{"formula": "NaAs2F7", "sg": "Pnnm", "xc": "r²SCAN+rVV10", "V/N [Å³ per atom]": 14.5}
{"formula": "Na5Ti3O8 (sodium titanium oxide)", "sg": "F222, #22", "xc": "r²SCAN+U", "remark": "the magnetic order is undecided", "net spin moment [μ_B/atom]": 0.06}
{"formula": "Na5Fe3O8 (sodium iron oxide)", "sg": "P4_32_12, #96", "xc": "r²SCAN+U", "computed bandgap energy [eV]": 0.74}
{"formula": "Er2Rh5Zn3", "sg": "R-3m", "xc": "r²SCAN", "remark": "4f moments left out", "net spin moment [μ_B/atom]": 0.00}